DFT results

At the PET-MAD-S 1.6 (machine-learned potential) level, Zr2Ti3Ge4 in P21/c, No. 14 (under 8 GPa) shows a volume of 16.1 Å³ per atom.